{"compound": "monoclinic C11H8Br3HgN3O", "space_group": "C2/m, #12", "method": "r2SCAN+rVV10 shifted to the HSE06 gap", "zero-frequency electronic refractive index": 1.92, "optical permittivity ε_opt": 3.67, "index of refraction n for 589 nm light": 2.00, "Δn (long-wavelength limit)": 0.412, "birefringence at 589 nm": 0.487, "V-number": 13}
{"compound": "monoclinic Cd2Mn3O8", "space_group": "C2/m, #12", "method": "r2SCAN+U shifted to the HSE06 gap", "zero-frequency electronic refractive index": 2.35, "optical permittivity ε_opt": 5.50, "index of refraction n for 589 nm light": 2.47, "Δn (long-wavelength limit)": 0.133, "birefringence at 589 nm": 0.165, "V-number": 14}
{"compound": "monoclinic Sr5SnTe6", "space_group": "C2/m, #12", "method": "r2SCAN+rVV10 shifted to the HSE06 gap", "zero-frequency electronic refractive index": 2.58, "optical permittivity ε_opt": 6.67, "index of refraction n for 589 nm light": 2.86, "Δn (long-wavelength limit)": 0.005, "birefringence at 589 nm": 0.009, "photon energy hν at the 1 per micron onset of direct absorption [eV]": 2.89}
{"compound": "rhombohedral CsNpTe2", "space_group": "R-3m, #166", "method": "r2SCAN+rVV10 shifted to the HSE06 gap", "zero-frequency electronic refractive index": 2.52, "optical permittivity ε_opt": 6.33, "index of refraction n for 589 nm light": 3.00, "Δn (long-wavelength limit)": 0.343, "birefringence at 589 nm": 1.020, "photon energy hν at the 1 per micron onset of direct absorption [eV]": 1.66}
{"compound": "rhombohedral Cu2TeCl6", "space_group": "R-3, #148", "method": "r2SCAN+rVV10 shifted to the HSE06 gap", "zero-frequency electronic refractive index": 2.36, "optical permittivity ε_opt": 5.57, "index of refraction n for 589 nm light": 2.65, "Δn (long-wavelength limit)": 0.257, "birefringence at 589 nm": 0.399, "V-number": 4.2}
{"compound": "orthorhombic PaO2Cl", "space_group": "Cmcm, #63", "method": "r2SCAN shifted to the HSE06 gap + spin-orbit coupling", "zero-frequency electronic refractive index": 2.00, "optical permittivity ε_opt": 4.00, "index of refraction n for 589 nm light": 2.05, "Δn (long-wavelength limit)": 0.101, "birefringence at 589 nm": 0.113, "V-number": 26}
{"compound": "tetragonal Hg2Cd2ZnTe5", "space_group": "I-4m2, #119", "method": "r2SCAN shifted to the HSE06 gap + spin-orbit coupling", "zero-frequency electronic refractive index": 3.09, "optical permittivity ε_opt": 9.58, "index of refraction n for 589 nm light": 3.30, "Δn (long-wavelength limit)": 0.040, "birefringence at 589 nm": 0.156, "photon energy hν at the 1 per micron onset of direct absorption [eV]": 0.63}
{"compound": "CsRbSb2O4", "space_group": "C2", "method": "r2SCAN shifted to the HSE06 gap", "zero-frequency electronic refractive index": 1.86, "optical permittivity ε_opt": 3.48, "index of refraction n for 589 nm light": 1.92, "Δn (long-wavelength limit)": 0.148, "birefringence at 589 nm": 0.166, "V-number": 20}
{"compound": "triclinic Ba10YBi9O30", "space_group": "P-1, #2", "method": "r2SCAN shifted to the HSE06 gap", "zero-frequency electronic refractive index": 2.62, "optical permittivity ε_opt": 6.89, "index of refraction n for 589 nm light": 2.53, "Δn (long-wavelength limit)": 0.073, "birefringence at 589 nm": 0.446, "photon energy hν at the 1 per micron onset of direct absorption [eV]": 1.49}
{"compound": "Ba2GeO4", "space_group": "Pnma", "method": "r2SCAN shifted to the HSE06 gap", "zero-frequency electronic refractive index": 1.73, "optical permittivity ε_opt": 3.00, "index of refraction n for 589 nm light": 1.76, "Δn (long-wavelength limit)": 0.007, "birefringence at 589 nm": 0.006, "V-number": 43, "lab value": "refractive index 1.87 (orthorhombic, at 589 nm, greatest principal value)"}
{"compound": "monoclinic MnIF", "space_group": "P21/c, #14", "method": "r2SCAN+U+rVV10 shifted to the HSE06 gap", "zero-frequency electronic refractive index": 1.94, "optical permittivity ε_opt": 3.78, "index of refraction n for 589 nm light": 2.00, "Δn (long-wavelength limit)": 0.034, "birefringence at 589 nm": 0.038, "V-number": 25}
{"compound": "orthorhombic FrRb4Br5", "space_group": "Immm, #71", "method": "r2SCAN+rVV10 shifted to the HSE06 gap", "zero-frequency electronic refractive index": 1.61, "optical permittivity ε_opt": 2.60, "index of refraction n for 589 nm light": 1.64, "Δn (long-wavelength limit)": 0.002, "birefringence at 589 nm": 0.002, "V-number": 38}
{"compound": "rhombohedral Ge2O3", "space_group": "R-3, #148", "method": "r2SCAN+rVV10 shifted to the HSE06 gap", "zero-frequency electronic refractive index": 1.99, "optical permittivity ε_opt": 3.95, "index of refraction n for 589 nm light": 2.04, "Δn (long-wavelength limit)": 0.070, "birefringence at 589 nm": 0.077, "V-number": 24}
{"compound": "monoclinic C19H16N4O", "space_group": "Cc, #9", "method": "r2SCAN+rVV10 shifted to the HSE06 gap", "zero-frequency electronic refractive index": 1.85, "optical permittivity ε_opt": 3.41, "index of refraction n for 589 nm light": 1.93, "Δn (long-wavelength limit)": 0.260, "birefringence at 589 nm": 0.316, "V-number": 12}
{"compound": "YS2Br2", "space_group": "P-1", "method": "r2SCAN+rVV10 shifted to the HSE06 gap", "zero-frequency electronic refractive index": 2.08, "optical permittivity ε_opt": 4.33, "index of refraction n for 589 nm light": 2.23, "Δn (long-wavelength limit)": 0.267, "birefringence at 589 nm": 0.423, "photon energy hν at the 1 per micron onset of direct absorption [eV]": 2.45}
{"compound": "xanthoconite (silver orthothioarsenite)", "method": "r2SCAN shifted to the HSE06 gap", "zero-frequency electronic refractive index": 2.65, "optical permittivity ε_opt": 7.00, "index of refraction n for 589 nm light": 2.89, "Δn (long-wavelength limit)": 0.151, "birefringence at 589 nm": 0.233, "photon energy hν at the 1 per micron onset of direct absorption [eV]": 2.69, "lab value": "Ag3AsS3 (R3c): refractive index 2.98 (single crystal, at 633 nm, light polarisation listed as parallel, [001] acoustic wave), size of the birefringence 0.21 (at 10600 nm); Ag3AsS3 (proustite, R3c): electronic permittivity 6.3 (along c, 295 K)"}
{"compound": "Na4LiV3O8", "space_group": "C2/m", "method": "r2SCAN+U shifted to the HSE06 gap", "zero-frequency electronic refractive index": 2.10, "optical permittivity ε_opt": 4.41, "index of refraction n for 589 nm light": 2.37, "Δn (long-wavelength limit)": 0.339, "birefringence at 589 nm": 0.781, "photon energy hν at the 1 per micron onset of direct absorption [eV]": 2.20}
{"compound": "orthorhombic Rb3ScAs2", "space_group": "Ibam, #72", "method": "r2SCAN+rVV10 shifted to the HSE06 gap", "zero-frequency electronic refractive index": 2.38, "optical permittivity ε_opt": 5.67, "index of refraction n for 589 nm light": 3.00, "Δn (long-wavelength limit)": 0.146, "birefringence at 589 nm": 0.421, "photon energy hν at the 1 per micron onset of direct absorption [eV]": 2.03}
{"compound": "monoclinic CaLaMnTiO6", "space_group": "Pc, #7", "method": "r2SCAN+U shifted to the HSE06 gap", "zero-frequency electronic refractive index": 2.23, "optical permittivity ε_opt": 4.96, "index of refraction n for 589 nm light": 2.37, "Δn (long-wavelength limit)": 0.057, "birefringence at 589 nm": 0.113, "photon energy hν at the 1 per micron onset of direct absorption [eV]": 2.38}
{"compound": "rhombohedral BiSbO3", "space_group": "R-3, #148", "method": "r2SCAN+rVV10 shifted to the HSE06 gap", "zero-frequency electronic refractive index": 2.43, "optical permittivity ε_opt": 5.89, "index of refraction n for 589 nm light": 2.55, "Δn (long-wavelength limit)": 0.026, "birefringence at 589 nm": 0.045, "V-number": 15}
{"compound": "monoclinic V(BF4)2", "space_group": "C2/c, #15", "method": "r2SCAN+U shifted to the HSE06 gap", "zero-frequency electronic refractive index": 1.33, "optical permittivity ε_opt": 1.76, "index of refraction n for 589 nm light": 1.33, "Δn (long-wavelength limit)": 0.001, "birefringence at 589 nm": 0.001, "V-number": 120}
{"compound": "tetragonal Sr8AgBi5", "space_group": "I-4, #82", "method": "r2SCAN+rVV10 shifted to the HSE06 gap", "zero-frequency electronic refractive index": 3.40, "optical permittivity ε_opt": 11.5, "index of refraction n for 589 nm light": 3.49, "Δn (long-wavelength limit)": 0.129, "birefringence at 589 nm": 0.517, "photon energy hν at the 1 per micron onset of direct absorption [eV]": 1.30}
{"compound": "SrPbHf2O6", "space_group": "Imm2", "method": "r2SCAN shifted to the HSE06 gap + spin-orbit coupling", "zero-frequency electronic refractive index": 2.19, "optical permittivity ε_opt": 4.79, "index of refraction n for 589 nm light": 2.26, "Δn (long-wavelength limit)": 0.013, "birefringence at 589 nm": 0.013, "V-number": 24}
{"compound": "monoclinic calcium metaborate dihydrate (CaB2O2(OH)4)", "space_group": "C2/c, #15", "method": "r2SCAN shifted to the HSE06 gap", "zero-frequency electronic refractive index": 1.60, "optical permittivity ε_opt": 2.55, "index of refraction n for 589 nm light": 1.61, "Δn (long-wavelength limit)": 0.014, "birefringence at 589 nm": 0.014, "V-number": 88, "lab value": "refractive index 1.614 (vimsite, at 589 nm, middle principal value)"}